DFT results

| formula | symmetry | case | theory | remark | result |
|---|---|---|---|---|---|
| CH$_3$CH(CH$_2$)NH$_2$ on the Al-terminated (100) surface of NiAl | - | - | rev-vdW-DF2 | this method missed its lab check | formation energy (against CH4(g), NH3(g) and H2(g)) 0.30 eV |
| monoclinic ZrO2 | P21/c | Ta on Zr's site next to Y on Zr's site, in its lowest form at each charge | HSE06 | not checked against measurements | change in formation energy at a hydrostatic volume change of -1.5% (charge 0) 42 meV; change in formation energy at a hydrostatic volume change of +1.5% (charge 0) -49 meV; change in formation energy at -2% biaxial strain in the (001) plane (charge 0) 48 meV; change in formation energy at +2% biaxial strain in the (001) plane (charge 0) -70 meV; change in formation energy at -1% strain under uniaxial stress along [100] (charge 0) 13 meV; change in formation energy at +1% strain under uniaxial stress along [100] (charge 0) -15 meV |
| HfO$_2$ | Pca2$_1$ | substitutional aluminum impurity at the hafnium site neighboring a substitutional scandium impurity at the hafnium site, charge -1, spin 1/2, about C1 symmetry, nucleus: O with 1 Sc at 2.04 Å and 2 Hf at 2.09 to 2.15 Å, 2.81 Å from the atom with the most spin | HSE06 | this charge is never the stable one; the electron may be partly the host's own | isotropic ¹⁷O hyperfine coupling a -7.65 MHz; axial ¹⁷O hyperfine coupling b (A∥ = a + 2b) -5.92 MHz; quadrupole coupling eQVzz/h of ¹⁷O 1.58 MHz; field-gradient asymmetry η 0.51; net spin on the atom (in its Voronoi cell) 0.033 electrons; net s spin on the atom (in its PAW sphere) 0.001 electrons |
| reaction Ir(C2H4)2(acac)* → Ir(CH3C(O)CC(CH3)O)(C2H4)2* + H* on Ir(111) precovered with 7.4 O per nm² | - | 1.61 nm² cell, acac: acetylacetonate | optB88-vdW//rev-vdW-DF2 | the same calculation in rev-vdW-DF2 missed its lab check on clean surfaces' barriers | activation barrier from the adsorbed reactant 1.47 eV; energy of the transition state relative to the gas-phase reactant -0.20 eV |
| vacuum-separated Hf$_{0.5}$Zr$_{0.5}$O$_2$ (111) slab containing 6 cation planes and constructed from the non-centrosymmetric orthorhombic structure (space group Pca2_1) | - | polar axis c, Hf and Zr in alternate planes, with 1 × (OH⁻ added on the positive face and H⁺ added on the negative face), doped with 1 Sr for Hf and 1 O vacancy per 45 Å² cell, dopants in the outermost cation layer at the polarization's negative face | one-shot HSE06 on r²SCAN+rVV10 orbitals and geometries | not checked against measurements; includes a lasting rearrangement of the host | solution energy (taking up rock-salt SrO and giving off monoclinic HfO2) -1.408 eV per Sr |
| magnesium-doped GaAlAs$_2$ (P-4m2) with [Mg_Al] = 1.4×10²¹ cm⁻³ (12.5% of that sublattice) | - | periodically doped ordered alloy, neutral impurities, r2SCAN cell parameters from before doping, excluding SOC | r²SCAN | the same calculation in HSE06 missed its lab check | rise of the absorption edge 0.300 eV; optical effective mass of the holes 0.550 m_e; unscreened plasma energy 1.85 eV |
| amorphous In-Ga-O with In:Ga = 1:2 | - | Ga atom (bonded to 4 O; 3.73 Å from the defect) at interstitial H (charge +1; as a hydroxyl; nearest metals Ga at 2.2 Å, Ga at 2.4 Å, Ga at 2.7 Å, Ga at 2.7 Å and Ga at 2.8 Å) | LAK on r²SCAN geometries | such values missed their lab check; a learned potential made the glass; includes a lasting rearrangement of the glass; the sign means little, as η is near 1 | quadrupole coupling C_Q of ⁷¹Ga -10.0 MHz |
| HfZrO4 | Pc | Ti on Hf's site, net spin 1 μB at charge +1 and 0 μB at charge 0 | HSE06 + one-dimensional multiphonon theory | the same atoms are lower as another defect; the host also self-traps holes; from an extrapolated curve; such values missed their lab check badly, and real capture can be far faster | direct multiphonon capture cross-section at 300 K (hole capture at charge 0) 2.9e-15 cm²; direct multiphonon capture cross-section at 150 K (hole capture at charge 0) 1.6e-15 cm²; direct multiphonon capture cross-section at 450 K (hole capture at charge 0) 4.1e-15 cm²; direct multiphonon capture coefficient at 300 K (hole capture at charge 0) 2.1e-08 cm³/s; activation energy of the capture cross-section near 300 K (hole capture at charge 0) 0.03 eV |
| AlN(10$\bar{1}$0) (clean surface) | - | surface Al atom (bonded to 3 N, and to B of the adsorbate; level with the adsorbate-free surface's top heavy atom) beside reacted B2H6 (rearranged), coverage = 1.08/nm2 | PBEsol ΔSCF on r²SCAN+rVV10 geometries | its lab check passed, but had no case like this; its calibration, in a metal, may not carry over; other products may be lower | core-level Al 2p3/2 binding energy (from the vacuum level of the adsorbate-free surface, calibrated to one measured line) 78.79 eV |
| near-interface Ge dangling bond with three O back-bonds at GeO$_2$/Ge(001) | - | 3.7 Å into the amorphous GeO2 from interface 2, total charge 0, reaction: Ge• + H2O → Ge-OH + H | LC-ωPBE | one path at one site in one model; the released atom ends up bonded, not free; not checked against measurements | reverse barrier 1.62 eV |
| SiH$_3$SiHSiH$_3$ adsorbed on CsCl-type RuSi(110), Ru/Si termination, Si precoverage 14.4 nm⁻² | - | slab area 0.97 × 10⁻¹⁴ cm² per cell | RPBE//rev-vdW-DF2 | the same calculation in rev-vdW-DF2 missed its lab check on clean surfaces; the surface itself rearranges | formation energy (against SiH4(g) and H2(g)) 0.16 eV |
| dissociation of adsorbed SiCl$_2$SiCl$_3$ to adsorbed SiCl$_3$ and SiCl$_2$ on Si-terminated HfSi(210) (lattice constants b < c < a) | - | - | harmonic transition-state theory on optB88-vdW//rev-vdW-DF2 | the same calculation in rev-vdW-DF2 missed its lab check on barriers; the saddle is mainly another motion than the bond's breaking; further bonds break past the saddle | log10 of the forward rate constant in s⁻¹ (200 °C) 5.5; log10 of the forward rate constant in s⁻¹ (300 °C) 6.9; log10 of the forward rate constant in s⁻¹ (400 °C) 7.9; log10 of the backward rate constant in s⁻¹ (300 °C, per site at unit coverages) 0.2 |
| nitrided SiO$_2$ on the 4H-SiC{0001} faces | - | Si atom (bonded to 4 O at 1.61 to 1.75 Å; 2.5 Å from the defect's centre; 4.6 Å into the amorphous SiO2 from the interface at the Si face (0001) of 4H-SiC) at an O vacancy (charge +1; spin moment 1 μB; 5.4 Å into the amorphous SiO2 from the interface at the C face (000-1) of 4H-SiC) in a stack | PBEsol ΔSCF on HSE06 geometries | atoms' shifts narrowly missed their lab check; one small model of the interface; the mean of any spin-split line; the carrier is trapped on other atoms nearby; the frozen core made Si's shifts 12% too large in test molecules; not converged with the cell's size | core-level Si 2p binding-energy shift (relative to the same atom without the defect) 1.21 eV |
| zinc-blende AlAs | F$\bar{4}$3m | substitutional carbon impurity at the arsenic site neighboring an arsenic-site vacancy, charge 0, Cs symmetry, local vibrational mode: the 5th highest of 11 found about its light atoms, mostly of atoms other than the defect's C, in a phonon gap | r²SCAN | its lab check passed, but had no case like this; the defect has a further local mode, which wasn't calculated | harmonic wavenumber 306 cm-1 |
| hydroxylated w-ZnO(0001) with a bridging OH coverage of 5.6 nm⁻² | - | surface Zn atom (bonded to 3 O, and to N of the adsorbate; 1.1 Å below the adsorbate-free surface's top heavy atom; one of 2 alike) beside intact adsorbed Hf(NMe2)4, coverage = 0.92/nm2 | HSE06 ΔSCF on r²SCAN+rVV10 geometries | its lab check passed, but had no case like this; the slab has an unscreened polarization field; the slab's own field lowers the top's lines by roughly 0.2 eV against the substrate's; a bond of the surface opens | core-level Zn 2p3/2 binding-energy shift (relative to the substrate's own line) 0.11 eV |
| ligand-exchange intermediate for WOF$_4$(g) + Ga(CH$_3$)$_3$(g) → WO(CH$_3$)F$_3$(g) + Ga(CH$_3$)$_2$F(g) | - | off-pathway species, S = 0, with both reactant-side and product-side bonds | ωB97X-D3(BJ) | - | entropy at 298 K and 1 bar relative to the separated reactants -174.6 J/(mol K); total Hirshfeld charge on the first reactant's atoms -0.02 e |
| protolytic elimination of HF from SiF$_4$ + PH$_3$ to form PH$_2$SiF$_3$ in the gas phase | - | - | r²SCAN-D4//ωB97X-D3(BJ) | the same calculation in ωB97M-V missed its lab check on activation energies | activation enthalpy at 298 K (from separated reactants, singlet path) 215.0 kJ/mol |
| reaction Ru(CH2CHCHCH2)(PhEt)* → Ru(CH2CHCHCH)(PhEt)* + H* on Ru(0001) precovered with 7.5 CO per nm² | - | 1.59 nm² cell, PhEt: ethylbenzene | rev-vdW-DF2 | this method missed its lab check on clean surfaces' barriers | energy of the transition state relative to the gas-phase reactant -1.68 eV |
| (101)-oriented alpha-cristobalite SiO$_2$ with 4.9 Q3 Si-OH surface sites per nm² | - | band of the bend of CH bonded to two C and Ru (mixed with the C-C stretch of CH bonded to two C and Ru; the 3rd highest in wavenumber of 5 such; 2 modes per cell) at the reacting site before the step O-Ru(C5H5)* + H2O → O-Ru(OH)* + CpH (earlier: RuCp2 binds at O-H and loses Cp as CpH), computational cell 1.6 nm² in area | rev-vdW-DF2 | such values missed their lab check in r2SCAN+rVV10 | harmonic wavenumber (intensity-weighted mean) 1025 cm-1 |
| Ta4N3 | I4/mmm | Si on N's site, vacancy-ordered rock-salt structure, the lowest of the inequivalent sites | r²SCAN | not checked against measurements; the ideal crystal is unstable in this method | solution energy (against bulk Si and N2) 5.66 eV |
| H-covered Ge(110) | - | reaction GeH3SiH3(g) + H* → GeH3* + SiH4(g) (exchange with a surface group; the molecule's Ge atom gives one of its own H atoms to the leaving group, and takes the surface's) at a surface Ge atom, 1.36 nm² cell | r²SCAN+rVV10 | - | length of the new Ge-Ge bond in the product 2.43 Å; length of the new Ge-H bond in the product 1.52 Å |
| wurtzite GaN | P6$_3$mc | substitutional rhodium impurity at the gallium site, charge -1, spin 3/2, about C3v symmetry, nucleus: Ga with 4 N at 1.95 Å, 5.19 Å from the atom with the most spin | HSE06 | - | quadrupole coupling eQVzz/h of ⁶⁹Ga -0.43 MHz; net spin on the atom (in its Voronoi cell) 0.002 electrons; net s spin on the atom (in its PAW sphere) 0.001 electrons; net p spin on the atom (in its PAW sphere) 0.002 electrons |
| 3C-SiC | F$\bar{4}$3m | substitutional zinc impurity at the silicon site, net spin moment: 1 μB for charge -1, 0 μB for charge -2 | HSE06 | such barriers missed their lab check, and real ones can be far lower | classical capture barrier from the configuration-coordinate curves (electron capture at charge -1) 0.12 eV; Marcus capture barrier (electron capture at charge -1) 0.18 eV; Marcus capture barrier (hole capture at charge -2) 0.60 eV |
| W-O bond breaking by H2O in the water-solvated WO$_2$(OH)-OWO$_2$OH cluster model of WO$_3$ | - | no further explicit waters, etchant at 1 mol/L, hydrolysis | LC-ωPBE-D3(BJ)/SMD//B3LYP-D4 | this method missed its lab check; the change with temperature is unreliable; the metal has fewer neighbors than in many solids, so may react far more easily than its film; the metal may hold too few waters; ωB97M-V's barriers on metals are below measured ones; forms with a further bridge, which can be much lower, were left out | log10 of the Eyring rate per bond in s⁻¹ (80 °C, in pure water) 7.9; log10 of the Eyring rate per bond in s⁻¹ (160 °C, in pure water) 7.8 |
| Ga dangling bond (backed by three As) with Ge in place of the Ga near the interface of Al2O3 on In0.5Ga0.5As(110) | - | in In$_{0.5}$Ga$_{0.5}$As, 0.8 Å from interface 2 (lower (110) face of In$_{0.5}$Ga$_{0.5}$As, against Al$_2$O$_3$) | TASK | one site in one model; one charge is only metastable; the same calculation in HSE06 missed its lab check | transition level above valence band of In0.5Ga0.5As (+2/+1) -0.23 eV |
| rutile SnO$_2$(110) bearing terminal and bridging OH at 4.7 and 4.7 nm⁻² respectively | - | Si atom (in SiH3; bonded to 3 H, and to O of the surface) of the adsorbed product of the step O-H* + SiH3(NiPr2) → O-SiH3* + HNiPr2, coverage = 0.78/nm2 | PBEsol ΔSCF on r²SCAN+rVV10 geometries | not checked against measurements; the product may have lower forms | core-level Si 2p3/2 binding-energy shift (relative to Si bonded to 3 H and N in gaseous SiH3(NiPr2)) -0.43 eV |
| theta-Al$_2$O$_3$ | - | aluminum-site vacancy neighboring a hydrogen interstitial defect, charge +1, spin 3/2, on the Al site with 4 O at a mean 1.77 Å, about Cs symmetry, nucleus: O with 3 Al at 1.80 to 1.94 Å, 3.0 Å from the atom with the most spin, mean of 2 alike | r²SCAN on HSE06 geometries | in a test radical the isotropic part was over 25% off the all-electron value | isotropic ¹⁷O hyperfine coupling a -20.6 MHz; axial ¹⁷O hyperfine coupling b (A∥ = a + 2b) -24.3 MHz |
| beta-Si3N4 | P63/m | C on N's site next to Mg on Si's site, charge 0, spin 1/2, on the N site with 3 Si at a mean 1.73 Å, about C1 symmetry, nucleus: N with 3 Si at 1.71 to 1.72 Å, 2.56 Å from the atom with the most spin | PBEsol on HSE06 geometries | - | isotropic ¹⁴N hyperfine coupling a 2.22 MHz; axial ¹⁴N hyperfine coupling b (A∥ = a + 2b) 2.88 MHz; quadrupole coupling eQVzz/h of ¹⁴N -1.68 MHz; net spin on the atom (in its Voronoi cell) 0.052 electrons |
| aqueous-phase Si–O bond scission by H$_3$PO$_4$ + H$_3$O⁺ in the SiO$_2$ model cluster SiF$_3$-OSi(OH)$_3$ | - | explicit solvation by 3 extra waters, 1 molar etchant in preassociated form, associative channel | LC-ωPBE-D3(BJ)/SMD//B3LYP-D4 | this method missed its lab check; in ωB97M-V/SMD it lies below a neighboring minimum, so is no barrier from that side; a structure keeps a stray imaginary mode; the vibrations don't confirm a saddle | Gibbs energy of the third transition state relative to the separated reactants (H transfer, 25 °C) 38.0 kJ/mol |
| solid La$_2$O$_3$ | P-3m1 | etch reaction 1/2 La2O3(s) + 3 HCl(g) + 2 NH3(g) → LaCl3(NH3)2(g) + 1.5 H2O(g) | rev-vdW-DF2//r²SCAN+rVV10 | only r2SCAN+rVV10 has a lab check's verdict | overall reaction energy per atom removed -1.64 eV |
| 4-layer GaSe slab stacked AbbA BccB AbbA BaaB from bottom to top | - | stacking sequence read from the bottom up, capital letters denote anions | optB86b-vdW | not checked against measurements | lattice constant (fixed at the lone layer's) 3.773 Å; electrostatic potential step (vacuum above minus below) -0.4 mV; out-of-plane 2D polarization (positive upward) -0.004 pC/m |
| diffusion of the pair of substitutional Al and a vacancy on Ni sites along the (110) twin boundary in MnP-type NiSi | - | - | RPBE | not checked against measurements; a path might leave an antisite behind | migration barrier (along [001]) 1.88 eV; migration barrier (along [1-10]) 1.88 eV; migration barrier in the easiest direction minus the bulk's -0.07 eV; migration barrier in the easiest direction minus the bulk's, plus the segregation energy -1.00 eV |